Computed values

Compound; Symmetry; Case; Theory; Remark; Result
alpha-aluminum(III) oxide; -; Zn-Mg pair (Zn_Al–Mg_Al), most stable geometry for each charge state; DD-r2SCAN; "the supercell may bias an open shell's anisotropy; not checked against measurements"; "lowest principal value of the elastic dipole tensor for q = +1, E_F = E_VBM (positive = expansive) 16.3 eV; middle principal elastic dipole moment at charge +1, Fermi level at VBM (sign convention: positive expands the crystal) 20.6 eV; maximum principal elastic dipole, charge +1, E_F − E_VBM = 0 (positive for expansion) 24.4 eV"
Ge (germanium); -; H-Ga pair (H_i–Ga_Ge), most stable geometry for each charge state; DD-r2SCAN; -; "lowest eigenvalue of the elastic dipole tensor in charge state 0 (positive for lattice expansion) 4.1 eV; middle principal value of the elastic dipole tensor P_ij at q = 0 (positive = expands the crystal) 4.1 eV; maximum eigenvalue of the elastic dipole tensor P_ij for q = 0 (positive = expansive) 7.1 eV"
monoclinic hafnium(IV) oxide; P2_1/c, #14; Cu-Zr pair (Cu_i–Zr_Hf), most stable geometry for each charge state; r²SCAN; not checked against measurements; "lowest principal value of the elastic dipole tensor for q = +1, E_F = E_VBM (positive = expansive) 4.8 eV; middle principal elastic dipole moment at charge +1, Fermi level at VBM (sign convention: positive expands the crystal) 7.9 eV; maximum principal elastic dipole, charge +1, E_F − E_VBM = 0 (positive for expansion) 14.6 eV"
alpha-quartz germanium(IV) oxide; -; interstitial Ga atom (Ga_i), ground-state configuration along the migration path; HSE06; "a rival form or path lies close; not checked against measurements"; "lowest principal value of the elastic dipole tensor for q = +3, E_F = E_VBM (positive = expansive) -0.8 eV; middle principal elastic dipole moment at charge +3, Fermi level at VBM (sign convention: positive expands the crystal) -0.8 eV; maximum principal elastic dipole, charge +3, E_F − E_VBM = 0 (positive for expansion) 1.6 eV"